Simulation summary

Ru(10-10) covered with a layer of atomic N, 10.1 N/nm² by r2SCAN+rVV10 on rescaled rev-vdW-DF2 geometries (remark: the same calculation in rev-vdW-DF2 missed its lab check on pure metals; metastable, as a structure with two adatoms bonded lies lower) → ⟨E_ads⟩ per N, reference NH3(g) − 3/2 H2(g), negative if exothermic 0.55 eV